{"compound": "tetragonal NbNi14Sn", "space_group": "P4/mmm", "method": "r2SCAN+SOC", "MCA constant [MJ/m³]": 0.052, "magnetic anisotropy energy (MAE) [meV per magnetic atom]": 0.015, "total spin magnetisation (μ₀M_spin) [T]": 0.39}
{"compound": "orthorhombic Cu2CdSiTe2S2", "space_group": "Fmm2", "method": "DFT-r2SCAN", "electron occupation of the 3d subshell per copper atom": 9.8, "occupied Cu 3d band center relative to the valence band maximum [eV]": -2.09, "electron occupation of the 4d subshell per cadmium atom": 10, "occupied Cd 4d band center relative to the valence band maximum [eV]": -9.22, "electron occupation of the 3p subshell per silicon atom": 2.3, "electron occupation of the 5s subshell per tellurium atom": 1.8}